Simulation summary

Within RPBE, a chlorine adatom on iridium (110) (remark: the same calculation in r2SCAN+rVV10 missed its lab check on barriers) is found to have a hopping diffusion barrier in the easiest direction of 0.201 eV.
The band of the symmetric N-H stretch of NH2 bonded to Si (2 modes per cell) at the reacting site before the step N-H* + SiMe3(NMe2) → N-SiMe3* + HNMe2 on amorphous Si3N4 with 4.3 NH2/nm² and 4.3 NH/nm² (1.2 nm² cell) was studied in r2SCAN+rVV10 (remark: such values missed their lab check in r2SCAN+rVV10; one small patch, and a learned potential made the glass), where its harmonic wavenumber (intensity-weighted mean) equals 3486 cm-1, its anharmonic wavenumber (Morse estimate) equals 3328 cm-1 and its harmonic wavenumber with D in place of H equals 2520 cm-1.
Within DD-PBE0 on HSE06 geometries, Mg_Si in 3C-SiC (space group F-43m, cubic) (3C polytype, charge -1, spin 1/2, about C3v symmetry, nucleus: Si with 4 C at 1.88 to 1.89 Å, 3.38 Å from the atom with the most spin, mean of 3 alike) (remark: the isotropic part lacks core polarization) is found to have an isotropic ²⁹Si hyperfine coupling a of 3.20 MHz and an axial ²⁹Si hyperfine coupling b (A∥ = a + 2b) of -0.31 MHz.
Vanadium (V, which isn't a vacancy) on Al's site in Al8SbAs7 (space group F-43m) (an ordered alloy, on the 16e site with 3 As + 1 Sb neighbours at a mean 2.49 Å, with the pure elements as reservoirs) was studied in rev-vdW-DF2 with HSE06 band edges (remark: not checked against measurements), where its formation energy with Fermi level in mid gap equals 1.70 eV and its most stable charge with Fermi level in mid gap equals 0.00 e.
the complex-formation equilibrium Bi(C6H4O2)(H2O)3⁺ + C6H4O2²⁻ = Bi(C6H4O2)2(H2O)⁻ + 2 H2O in aqueous medium (ligand, in any protonation state: catecholate) was studied in ωB97M-V/SMD//B3LYP-D4 with 12 explicit outer waters (remark: this method missed its lab check; the method's mean absolute error on like measurements is 2.5 log units), where its log10 of the binding constant at 25 °C equals 15.8 and its standard Gibbs energy of reaction at 25 °C equals -90.4 kJ/mol.
Within r2SCAN+rVV10, the reaction Si-CH3 + HBr → Si-Br + CH4 of one molecule with one Si-CH3 bond in non-crystalline SiC hydrogenated to 42 at.% H (cell formula Si40C44H60) (at one 1.86 Å bond picked as typical, with the attacked Si bonded to 4 C, and the leaving C to 3 H and 1 Si at angles of 107°, 113° and 114° to the bond) (remark: this method missed its lab check on reaction energies; the glass is a bond-switching model) is found to have a reaction energy (from the free gas and the empty glass, with the by-product removed to the gas, negative if favourable) of -1.19 eV.
The etch step (*O)2SiF2 + HF(g) → (*O)SiF3 + *OH (HF breaking the Si-O back bond; once the site has reacted with 1 HF) on α-cristobalite SiO2(101) with 4.9 NH2 per nm² (1.63 nm² cell) was studied in transition-state theory on rev-vdW-DF2//r2SCAN+rVV10 (remark: r2SCAN+rVV10 missed its lab check on barriers; the surface is metastable, as it has a lower form), where its log10 of the rate of crossing the barrier in s⁻¹ (from the gas at 1 Torr, per free site, 25 °C) equals -10.4, its log10 of the rate of crossing the barrier in s⁻¹ (from the gas at 1 Torr, per free site, 250 °C) equals -5.2, its log10 of the rate of crossing the barrier in s⁻¹ (from the gas at 1 Torr, per free site, 600 °C) equals -2.4, its log10 of the rate constant of crossing the barrier in s⁻¹ (from the adsorbed state, 25 °C) equals -9.4, its log10 of the rate constant of crossing the barrier in s⁻¹ (from the adsorbed state, 250 °C) equals -0.2 and its log10 of the rate constant of crossing the barrier in s⁻¹ (from the adsorbed state, 600 °C) equals 4.8.
An O atom (neighbours Ga at 1.84 Å (which has 5 O), Ga at 1.87 Å (4 O)) in amorphous indium gallium zinc oxide with an atomic ratio of In:Ga:Zn = 2:3:1 (defect-free, quenched sample 5) was studied in LAK ΔSCF on r2SCAN geometries (remark: not checked against measurements; a learned potential made the glass), where its core-level O 1s binding-energy shift (relative to its element's mean in the defect-free film) equals -0.28 eV.
A W atom (in Cl4W; bonded to 4 Cl, and to 3 Rh of the surface) of the adsorbed product of the step WCl5 → WCl4* + Cl* on clean Rh(111) (coverage 1.01 per nm²) was studied in r2SCAN on r2SCAN+rVV10 geometries (remark: the product may have lower forms), where its Bader charge of W (ground state) equals 1.72 e, its Bader charge of W (with the core hole, counting its charge) equals 1.25 e and its adsorbate's gain of Bader electrons with the core hole (which overstates the charge transfer) equals 1.28.
Within HSE06 hybrid DFT, interstitial O near the interface of amorphous HfO2 on amorphous In2O3 (0.3 Å into the amorphous HfO2 from interface 2, bonded to 1 Hf + 2 O at charge +2, bonded to 3 Hf at charge -2) (remark: one site in one model; a metastable level; this method missed its lab check) is found to have a transition level above valence band of amorphous In2O3 (+2/+1) of 1.03 eV, a transition level below conduction band of amorphous In2O3 (+2/+1) of 1.00 eV, a transition level above valence band of amorphous HfO2 (+2/+1) of 1.04 eV and a transition level below conduction band of amorphous HfO2 (+2/+1) of 4.52 eV.
Within RPBE ΔSCF on r2SCAN+rVV10 geometries, a Cl atom (in Cl4Ta; bonded to Ta) of the adsorbed product of the step TaCl5 → TaCl4* + Cl* on clean Ru(0001) (coverage 0.99 per nm²) (remark: not checked against measurements; the product may have lower forms) is found to have a core-level Cl 2p3/2 binding-energy shift (relative to Cl bonded to Ta in gaseous TaCl5, a mean over 5 such atoms, after adding the adsorbate-free surface's work function) of -2.47 eV.
The reaction Ta-O + HBr → Ta-Br + H-O of one molecule with one Ta-O bond in amorphous Ta2O5 network (at one 2.01 Å bond picked for a low transition state, with the attacked Ta bonded to 5 O, and the leaving O to 3 Ta at angles of 100° and 141° to the bond, with the molecule beside it, before it reacts) was studied in r2SCAN+rVV10 (remark: a learned potential made the glass), where its distance from the attacked Ta to the leaving O equals 2.02 Å, its distance from the attacked Ta to the molecule's Br equals 3.01 Å, its distance from the molecule's Br to the transferred H equals 1.45 Å and its distance from the leaving O to the transferred H equals 2.39 Å.
Os_N in TaN (space group P-6m2, hexagonal) was studied in r2SCAN meta-GGA (remark: not checked against measurements; may not be converged with the cell's size), where its solution energy (against bulk Os and N2) equals 12.22 eV.
An ordered monolayer of the carboxylic acid C12H25NO2 (R-COOH → RCOO* + H*, R = 11-aminoundecyl, H* on a surface anion) on bare rutile TiO2(110) (2.61 molecules per nm², 1 per cell) was studied in rev-vdW-DF2 (remark: this kind of calculation missed its lab check; sensitive to the slab's thickness; such changes were mostly too negative), where its change in work function on coating (the step in the vacuum level, with no band bending) equals -1.98 eV.
the second transition state in the aqueous cleavage of the Si-P bond of SiH2(OH)-PH2 (a cluster model of phosphorus-doped silicon) by HF with H3O⁺ (3 further explicit waters, etchant at 1 mol/L, its parts already together, associative path; at this point: H transfer) was studied in B3LYP-D4/C-PCM, where its Si-P distance (bond to the leaving group) equals 2.296 Å and its magnitude of the imaginary frequency equals 1061 cm-1.
diffusion of the pair of substitutional Cl and a vacancy on Co sites along the Σ11 (113)[1-10] symmetric tilt grain boundary in fluorite CoSi2 was studied in r2SCAN meta-GGA (remark: not checked against measurements), where its segregation energy from the same defect in bulk CoSi2 (negative if bound) equals -2.58 eV.